DFT results

At the LDA level, Ga2Al2SbAs3 (space group Cmm2) (remark: doubtful: it includes the strain energy of another functional's geometry) shows an energy of mixing from Al4SbAs3 and Ga4SbAs3 in the P-43m structure of 4.590 meV/atom.